Simulation summary

crystal, symmetry, case, method, remark, result
α-cristobalite SiO2(101) slab bearing 4.9 single silanols (≡Si-OH) per square nanometer of surface, -, "loss peak (mostly the antisymmetric Si-O stretch of O bonded to two Si) in the infrared difference spectrum (after less before, reacting groups only, field normal to the surface, 20 cm-1 line width) of the step O-SiMe3* + ZrCl4 → O-ZrCl3* + SiMe3Cl (earlier: SiMe3(NMe2) binds at O-H and loses NMe2 as HNMe2), in-plane cell area of 1.6 nm²", r²SCAN+rVV10, not checked against measurements; the product may have lower forms, "equivalent single-line IR intensity of the bleach (peak-height basis, per cell) 350 km/mol"
HfO2, Pca21, "F_O–Al_Hf pair, charge -1, spin 1/2, on the O site with 3 Hf at a mean 2.10 Å, about C1 symmetry, nucleus: Hf with 7 O at 2.05 to 2.28 Å, 3.24 Å from the atom with the most spin", DFT-HSE06, "hardly checked against measurements for such a metal; this charge is never the stable one; the electron may be partly the host's own; the orbital term is left out, and may be large; the isotropic part lacks core polarization", isotropic hyperfine coupling constant of ¹⁷⁷Hf -1.08 MHz; ¹⁷⁷Hf anisotropic hyperfine parameter b (A∥ = a + 2b) 7.94 MHz
the reaction Ru(chd)* → Ru(cyclo[CH2CHCHCHCHCH])* + H* on Ru(10-15) precovered with 13.3 O per nm², -, "1.35 nm² cell, chd: 1,3-cyclohexadiene", rev-vdW-DF2, "this method missed its lab check on clean surfaces' barriers; the barrier may be too high, as the path starts above the reactants' lowest state; the search may have missed a lower arrangement of the layer; the barrier may be too low, as DFT didn't follow the whole path; it binds differently on the clean surface", "transition-state destabilization relative to the clean surface, both energies referenced to the gas (positive = less stable) 2.11 eV"